Simulation summary

When Sc5InN6 (C2/m) (-1% biaxial strain in the (100) plane) is calculated with PET-OMat-S (machine-learned potential), the volume is 11.6 Å³/atom.
We ran PBEsol on GeSiO4 (I41md) (+1% biaxial strain in the (001) plane) and found that its strain energy is 1.938 meV atom⁻¹ and its average in-plane stress (tensile positive) is 4.025 GPa.
When In₅GaN₆ (Pmm2) (+1.5% biaxial strain parallel to (001)) is calculated with MACE-MPA-0 (machine-learned potential), the volume is 15.5 Å³/atom.
When ordered Ge₁.₅Si₁.₅N₄ (Pm) (+2.25% biaxial strain parallel to (001)) is calculated with PBEsol, the volume is 11.7 Å³/atom.
When ZrTiN2 (P4/mmm) is calculated with PBEsol, the C13 is 110.8 GPa, the C33 is 613.2 GPa, the C44 is 138.4 GPa, the Poisson's ratio (Hill) is 0.241, the longitudinal sound speed in the polycrystalline material is 8.852 km s⁻¹ and the aggregate shear-wave velocity V_S is 5.174 km s⁻¹.
We ran r²SCAN on ordered Hf₀.₂Zr₀.₈S₂ (R3̄m) and found that its E_form is -1.52 eV atom⁻¹.
We ran PBEsol on Hf₂SnSiO₈ (I4̄m2) (+1% biaxial strain parallel to (001)) and found that its volume is 12.1 Å³/atom.
When ordered PtSe₁.₂₅Te₀.₇₅ (P3m1) (uniaxially strained by +1% along [11̄00]) is calculated with PBE+D3(BJ), the mean strain normal to the load axis is -0.378 %.
We ran r²SCAN on ordered AlAs₀.₅P₀.₅ (P4̄m2) (uniaxially strained by -1.5% along [110]) and found that its calculated direct band gap is 1.787 eV.
When chalcopyrite LiInTe2 (I-42d) is calculated with PET-OMat-S (machine-learned potential), the arithmetic mean of the Voigt and Reuss shear moduli is 8.83 GPa, the Young's modulus (Voigt–Reuss–Hill average) is 23.44 GPa, the C11 is 28.24 GPa, the C12 is 17.72 GPa, the C13 is 19.94 GPa and the C33 is 34.06 GPa.
When CuNiF₄ (Cmmm) is calculated with PBE+U, the calculated bandgap energy is 2.59 eV.
We ran PBEsol on Ba₂CaWO₆ (I4/m) (-1.2% biaxial strain parallel to (110)) and found that its lowest ω_opt(Γ) (< 0 if imaginary) is -32.08 cm^-1, its mean clamped-ion dielectric constant is 4.606 and its n_avg (long-wavelength limit, mean over directions) is 2.146.
We ran EAM (force field) on Fe₃Pd₅ (Pmm2) and found that its arithmetic mean of the Voigt and Reuss shear moduli is 53.60 GPa and its Young's modulus (Voigt–Reuss–Hill average) is 146.6 GPa.
When a sheet of SnSe₂ (under an in-plane biaxial strain of -1.2%) is calculated with PBE, the electron affinity χ is 5.20 eV.
When Al₃As₂P (P3m1) is calculated with PBEsol, the volume is 22.1 Å³/atom.
We ran PBE on Ge₃SSe₂ (P3̄m1) and found that its bulk modulus is 60 GPa.